Computed values

crystal  case  functional  remark  quadrupole coupling C_Q of ¹⁷O [MHz]
amorphous InGaZnO4 (a-InGaZnO4)  O atom (bonded to 2 In and 2 Zn at 1.95 to 2.28 Å), non-defective cell, melt-quench realization 2  r2SCAN with semicore states  such values missed their lab check; a learned potential made the glass  -2.76